DFT results

amorphous InGaZnO4 (cooled at 270 K/ps), Zn atom (with a share of the trapped electrons; neighbours O at 1.98, 2.17 and 2.20 Å; nearest metal In at 2.58 Å; 1.57 Å from the defect) at an O vacancy holding one H (charge -1; as H on metal; the missing O was bonded to 1 In, 1 Ga and 1 Zn; nearest metals Zn at 1.6 Å, In at 2.0 Å, Ga at 2.5 Å, Zn at 3.1 Å and Zn at 3.5 Å) | HSE06 on r2SCAN geometries (remark: such values missed their lab check; a learned potential made the glass; it may ionize in a larger cell; metals trap two of the electrons, and in HSE06 such forms are almost never as stable as charge +1; includes a lasting rearrangement of the glass) | ⁶⁷Zn quadrupole coupling constant (C_Q): -26.9 MHz | asymmetry parameter η of the electric field gradient tensor: 0.50